DFT results

LDA gives cubic Ni2IrFe in Fm-3m (remark: doubtful: a missing or small moment may come from starting with too little spin, or none) a formation energy from the elements of 0.2 eV/atom.